Simulation summary

formula  symmetry  system  method  d$_{min}$(La–N), q = -1 [Å]  La off-site displacement, q = -1 [Å]  d$_{min}$(La–N), q = -2 [Å]  La off-site displacement, q = -2 [Å]
CN$_4$Si$_2$  Aea2  lanthanum dopant on a carbon site  DD-RSH-CAM  2.06  1.70  2.10  1.79